## defect complex V_O + 2 H near the heterointerface of an amorphous Al2O3 film on amorphous InGa3Zn2O8, depth in a-InGa3Zn2O8 = 0.8 Å, relative to interface 2
HISS results
remark: one site in one model; shallow levels aren't counted; the passivant doesn't stay bonded at the defect
energetically favored charge state with the Fermi level at the top of the valence band of amorphous InGa3Zn2O8: 4 e
q(EF = E_CBM), a-InGa3Zn2O8: 2 e